Computed values

Within r2SCAN+D3(BJ), TaMo2ReSe8 (#25) is found to have a Poisson's ratio νH in the Hill approximation of 0.218.
Within PBEsol+D3(BJ), ordered Mg0.25Cd0.75Te (#215) is found to have a Poisson's ratio νH in the Hill approximation of 0.375, a longitudinal wave speed cL in a polycrystal of 3.321 km/s, a S-wave velocity of the polycrystalline material of 1.486 km/s and a θD from elastic constants of 155.1 K.
Fe3Pt6Mn2Ni (#12) was studied in r2SCAN (remark: not the ground state), where its Poisson's ratio νH in the Hill approximation equals 0.321, its longitudinal wave speed cL in a polycrystal equals 4.634 km/s, its S-wave velocity of the polycrystalline material equals 2.379 km/s and its θD from elastic constants equals 327.5 K.
Within vdW-DF-cx, Sr8N4O (#216) is found to have a Poisson's ratio νH in the Hill approximation of 0.338, a longitudinal wave speed cL in a polycrystal of 4.155 km/s, a S-wave velocity of the polycrystalline material of 2.055 km/s and a θD from elastic constants of 236.2 K.